{"formula": "non-crystalline In–Ga–Zn oxide with [In]:[Ga]:[Zn] = 2:1:1", "case": "In atom (neighbours O at 2.02, 2.08, 2.20 and 2.24 Å; H at 2.28 Å; nearest metal In at 3.03 Å; 2.13 Å from the defect) at an O vacancy holding one H (charge 0; as H on metal; the missing O was bonded to 3 In and 1 Zn; nearest metals In at 2.0 Å, In at 2.1 Å, In at 2.4 Å, Zn at 2.5 Å and Zn at 3.5 Å)", "xc": "r2SCAN", "remark": "not checked against measurements; a learned potential made the glass; it may ionize in a larger cell; this method's Ga and In couplings were 30 to 70% too small in two measured radicals; the isotropic part lacks core polarization; this form is never the stable one in HSE06", "A_iso(¹¹⁵In) [MHz]": 967, "smallest-magnitude principal value of the ¹¹⁵In hyperfine tensor [MHz]": 929, "A_mid(¹¹⁵In) (hyperfine principal value of intermediate magnitude) [MHz]": 937, "principal value of A(¹¹⁵In) with the largest magnitude [MHz]": 1035}
{"formula": "Hf0.5Zr0.5O2 (Pca2₁) doped with Ti at 12.5% of the cation sublattice", "case": "(001) layer under equibiaxial strain of 0%, one Hf14Zr14Ti4O64 special quasi-random cell, domain-wall-free polarization reversal through the tetragonal phase", "xc": "r2SCAN+rVV10", "remark": "the tetragonal structure is distorted", "V‡ per cation site [Å3]": 33.08, "calculated band gap (at the transition state) [eV]": 3.48}
{"formula": "substrate-free Hf0.5Zr0.5O2 film 5 cation layers thick, cut parallel to the (-111) plane of the monoclinic P21/c crystal", "case": "Hf and Zr alternating plane by plane, 4 surface O swapped for 2 F apiece on each side of a cell of area 44 Å²", "xc": "r2SCAN on r2SCAN+rVV10 geometries", "remark": "not checked against measurements", "magnitude of the vacuum potential step across the slab [eV]": 0.03}
{"formula": "amorphous InGaZnO4", "case": "O atom (bonded to 3 In and 1 Ga; 3.40 Å from the defect) at an O vacancy with one H 3.5 Å away (charge -1; as H on metal; the missing O was bonded to 3 In and 1 Ga; the metals nearest to the vacant site are In at 1.6 Å, In at 1.8 Å, In at 2.2 Å, Zn at 3.5 Å and Ga at 3.6 Å)", "xc": "r2SCAN", "remark": "not checked against measurements; a learned potential made the glass; metals trap two of the electrons, and in HSE06 such forms are almost never as stable as charge +1; without the cell's charged background, about 0.2 eV higher per unit of positive charge; with the core hole its sign may differ", "O 1s XPS binding energy shift (initial-state approximation) referenced to the mean of all O sites in the defect-free film [eV]": 0.30, "initial-state contribution to the O 1s binding energy shift, referenced to the same atom with no defect present [eV]": 0.05}
{"formula": "AlN", "case": "Zr–Hf defect pair (Zr_Al–Hf_Al), charge +1, spin 1/2, about C1 symmetry, nucleus: Al with 4 N at 1.87 to 1.91 Å, 3.09 Å from the atom with the most spin", "xc": "PBEsol on HSE06 geometries", "²⁷Al nuclear quadrupole coupling constant (NQCC) [MHz]": -3.39, "Voronoi spin population of the atom [electrons]": 0.063}
{"formula": "amorphous In-Ga mixed oxide with a molar In-to-Ga ratio of 1:1", "case": "O atom (bonded to 2 In and 1 Ga; 3.53 Å from the defect) at interstitial H (charge -1; as a hydroxyl; nearest metals In at 2.5 Å, In at 2.5 Å, In at 2.6 Å, In at 2.8 Å and Ga at 3.0 Å)", "xc": "r2SCAN", "remark": "not checked against measurements; a learned potential made the glass; metals trap two of the electrons, and in HSE06 such forms are almost never as stable as charge +1; includes a lasting rearrangement of the glass; without the cell's charged background, about 0.2 eV higher per unit of positive charge; with the core hole its sign may differ", "O 1s XPS binding energy shift (initial-state approximation) referenced to the mean of all O sites in the defect-free film [eV]": 0.22, "initial-state contribution to the O 1s binding energy shift, referenced to the same atom with no defect present [eV]": 0.01}
{"formula": "one Mo adatom at the triangular-microfaceted B step of the Os(0001) surface", "xc": "RPBE", "remark": "the same calculation in r2SCAN+rVV10 missed its lab check on barriers", "upper-terrace diffusion barrier (hopping) [eV]": 0.637, "barrier to adatom hopping along the ascending step edge, on the lower terrace side [eV]": 0.750, "E_hop for descent over the step (from the upper edge) [eV]": 0.678, "Schwoebel barrier for hopping over the step edge (descent saddle less terrace saddle) [eV]": 0.197, "Eex for descent of the step (from the upper edge) [eV]": 1.036, "ΔEES for the exchange mechanism, ETS(descent) − ETS(terrace) [eV]": 0.556}
{"formula": "gas-phase protolysis Cu(P(CH3)3)(acac) + HCOOH → Cu(P(CH3)3)(HCOO) + Hacac", "case": "Hacac: acetylacetone (enol), acac: acetylacetonate", "xc": "PBE0-D3(BJ)//ωB97X-D3(BJ)", "remark": "the same calculation in ωB97M-V missed its lab check on transition metals' reaction enthalpies", "reaction enthalpy ΔHr (298 K) [kJ/mol]": 5.7}
{"formula": "added Ta atom in a-Si3N4", "case": "lowest-energy site per supercell, averaged over supercells", "xc": "PBEsol on r2SCAN geometries", "remark": "not checked against measurements; a learned potential made the glass; the guest binds to a flaw of the glass in some cells; this method may prefer other sites; inside a band", "(4+/3+) thermodynamic transition level above the valence band edge [eV]": -0.40}
{"formula": "clean (111) facet of bixbyite-structured Y2O3", "case": "surface Y atom (bonded to 5 O, and to S of the adsorbate; 0.9 Å below the adsorbate-free surface's top heavy atom; one of 3 alike) beside reacted EtSH (split into C2H5S (on Y) and H (on O)), adsorbed at an areal density of 0.52/nm²", "xc": "HSE06 ΔSCF on r2SCAN+rVV10 geometries", "remark": "its lab check passed, but had no case like this; its calibration, in a metal, may not carry over; other products may be lower; less sure for a transition metal in a compound", "BE(Y 3d5/2) relative to E_vac of the surface prior to adsorption (single-line experimental calibration) [eV]": 161.01}
{"formula": "single tungsten adatom on Al(111) whose surface layer is a quarter Ta", "xc": "r2SCAN+rVV10", "remark": "this method missed its lab check on metal adatoms; the added element's arrangement is assumed; one such structure, met by chance", "ΔE_ads relative to the free atom, after incorporation into or rearrangement of the surface [eV]": -6.803}
{"formula": "reaction of adsorbed NH2 with adsorbed O to form adsorbed NH and adsorbed OH on the Si-terminated (110) facet of Mo5Si3", "xc": "rev-vdW-DF2", "remark": "this method missed its lab check", "activation barrier with respect to the separately adsorbed reactants [eV]": 1.89}